DFT results

- hexagonal BiTeF (P6₃mc, No. 186): DFT-LDA mean electron effective mass 0.25 electron masses
- tetragonal RhPdIn₂ (P4/mmm, No. 123), P4/mmm ordering, 67% unlike pairs: DFT (r2SCAN) (remark: doubtful) density of states within about 0.4 eV of the Fermi level 0.442 states/eV per atom, energy relative to the Fm-3m order -13.44 meV/atom
- monoclinic Ag₅SbS₄ (C2/m, No. 12), uniaxially strained by -1% along [100]: DFT (r2SCAN) lattice constant a 15.89 Å, lattice constant b 3.931 Å, lattice constant c 6.608 Å, density 6.521 g/cm³, mean distance to the nearest neighbour 2.557 Å, shortest distance from S to its first shell of neighbours 2.462 Å [measured: unstrained Ag5SbS4 (stephanite, Cmc21): density 6.271 g/cm³ (natural mineral, specific gravity)]
- tetragonal FeCo₂Pt (P4/mmm, No. 123): PBEsol+SOC net magnetic moment 1.6 μB per atom
- hexagonal SrNiO₃ (P6₃mc, No. 186), biaxially strained by -2.25% in the (112̄0) plane: hybrid DFT (HSE06) calculated band gap 3.0 eV
- V6SnGe (Pm-3): HISS bulk modulus 207 GPa
- trigonal SrMg₅P₄ (P3̄m1, No. 164), [112̄0]–[0001] shear strain: +0.75%: hybrid DFT (HSE06) calculated smallest direct gap 2.652 eV, energy relative to the unstrained cell 0.138 meV/atom, shear stress 0.276 GPa
- monoclinic BaZrPbO₅ (C2/c, No. 15), biaxially strained by +0.5% in the (100) plane: DFT (r2SCAN) volume 17 Å³ per atom